Simulation summary

Task: estimate the r2SCAN+SOC result for In1 Mn1 Pd2 [Fm-3m, #225] ((001) plane strained biaxially by +1.5%).
Answer: net magnetic moment 1.11 μB/atom

Task: estimate the WC result for F6 Ni1 W1 [R-3, #148].
Answer: net magnetic moment 0.00 μB/atom